First-principles data

1. BaFe₄O₈Sr (space group Cmc2₁, No. 36): r2SCAN+U shifted to the HSE06 gap refractive index n (λ → ∞) 1.96, electronic dielectric constant 3.84, n(589 nm) 2.02, zero-frequency electronic birefringence Δn(0) 0.005, birefringence at 589 nm 0.006, Abbe number 22